With r²SCAN+rVV10, we obtain for a Lu2SiO5(10-1) (C2/c)/InGaSb2(001) (P-4m2) [zincblende (100)] stack a work of separation per unit area of 0.73 J m⁻², a shortest distance across the interface of 2.28 Å and an interface dipole potential step ΔV of -0.46 eV. With r²SCAN+rVV10, we obtain for a BeSe(110) (F-43m)/CaSc2O4(101) (Pnma) stack a work of separation per unit area of 0.73 J m⁻², a shortest distance across the interface of 1.52 Å and an interface dipole potential step ΔV of 1.63 eV. Calculations on a ZrO2(100) (Pca2_1)/GeSb2Te4(0001) (R-3m) stack with r²SCAN+rVV10 yield a work of separation per unit area of 0.34 J m⁻², a shortest distance across the interface of 3.08 Å and an interface dipole potential step ΔV of 0.66 eV. With r²SCAN+rVV10, we obtain for a LaSb(100) (Fm-3m)/SrMg(100) (Pm-3m) stack a work of separation per unit area of 1.04 J m⁻², a shortest distance across the interface of 2.88 Å and a ΔΦ (film relative to the substrate) of 0.51 eV. Calculations on a Pt(111) coating on CaTiO3(100) (orthorhombic perovskite structure) with r²SCAN+rVV10 (remark: this method failed a lab check: a work of adhesion's change between two substrates) yield an interface separation energy of 1.15 J m⁻², an adhesion energy Wad (capped at twice the metal's surface energy) of 1.15 J m⁻² and a wetting angle θ of 117 °. With r²SCAN+rVV10, we obtain for an YF3(010) (Pnma)/SrBi2O4(100) (C2/m) stack a work of separation per unit area of 0.24 J m⁻², a shortest distance across the interface of 3.10 Å and an interface dipole potential step ΔV of 0.11 eV. Calculations on a ZnAl2Te4(100) (I-4)/TiPtSn(100) (F-43m) stack with r²SCAN+rVV10 yield a work of separation per unit area of 1.09 J m⁻², a shortest distance across the interface of 2.50 Å and an interface dipole potential step ΔV of 0.74 eV. Calculations on a RuAl(110) (Pm-3m)/CdSnP2(110) (I-42d) stack with r²SCAN+rVV10 (remark: this method failed a lab check: work of separation) yield a work of separation per unit area of 2.63 J m⁻². With r²SCAN+rVV10, we obtain for an Au(111) coating on W-terminated WC(0001) (tungsten carbide structure) an interface separation energy of 4.25 J m⁻², an adhesion energy Wad (capped at twice the metal's surface energy) of 2.45 J m⁻², a wetting angle θ of 0 ° and an interface spacing of 2.24 Å. Calculations on a Zr(10-10) (P6_3/mmc)/HfZrO4(001) (P2_1) [ferroelectric hafnia (100)] stack with r²SCAN+rVV10 (remark: this method failed a lab check: work of separation) yield a work of separation per unit area of 2.64 J m⁻². With r²SCAN+rVV10, we obtain for I4/mmm MoSi2(001) on P63/mmc AuSn(10-11) a work of separation per unit area of 2.21 J m⁻², a shortest distance across the interface of 2.59 Å and a ΔΦ (film relative to the substrate) of 0.00 eV. Calculations on a TiS2(0001) (P-3m1)/BAs(111)B (F-43m) stack with r²SCAN+rVV10 yield a work of separation per unit area of 0.74 J m⁻², a shortest distance across the interface of 1.97 Å and an interface dipole potential step ΔV of 1.03 eV.